| Compound | Space group | Method | Upshift of the highest-wavenumber Raman line at 1% compressive linear strain [cm-1] |
|---|---|---|---|
| HfGe | Pnma | DFT (r2SCAN) | 13.7 |
| Ni5Ge3 | P63/mcm | DFT (r2SCAN) | 14.3 |
| Cu2CdSiSe4 | Pmn21 | DFT (r2SCAN) | 13.2 |